With r²SCAN + harmonic transition-state theory, we obtain for interstitial C diffusion in WSi2 [I4/mmm, no. 139] ([001] direction, where diffusivity is lowest) (remark: not checked against measurements; most of the impurity would be trapped at vacancies, so a measured diffusivity would be lower) a log₁₀ D (D in m²/s) at 100 °C of -18.6, a log₁₀ D (D in m²/s) at 400 °C of -13.1, a log₁₀ D (D in m²/s) at 800 °C of -10.6, a diffusion activation energy Q (from the slope of the Arrhenius plot at 400 °C) of 0.91 eV and a log10 of the diffusion pre-exponential factor D_0 (m²/s) at 400 °C of -6.3.